Calculated properties

Crystal	Space group	Functional	K0 [GPa]
NiRu(BO3)2	R-3	r²SCAN+U	185
Ti3W2MoC6	R-3m, no. 166	r2SCAN	325
K2BaHgSb2	Pmc2_1, no. 26	r²SCAN+rVV10	24
VMn2Co3Ge3	Amm2, no. 38	r2SCAN	147
CaMn2O3	P-3m1, no. 164	r²SCAN+U	144
LiTcGa2	Fm-3m, no. 225	r2SCAN	126
312 MAX phase Ti3SnC2	-	r2SCAN	170
Cu2ZnNiTe4	I-42m	r²SCAN+rVV10	59
CuAl3Se	P-3m1, no. 164	r2SCAN	40
Pt4SeS3	I-42m, no. 121	r2SCAN	136
KNaMg2H2F4	Immm, no. 71	r²SCAN+rVV10	62
GaAlF6	C2/m, no. 12	r2SCAN	49
MgSc2Hf2TiN6	C2/m, no. 12	r2SCAN	232
KCaLa(O2)F4	Cm	PBEsol	49
TaO2Br	P4/mmm	r2SCAN	48
Zr3S4	Pm-3m	r2SCAN	124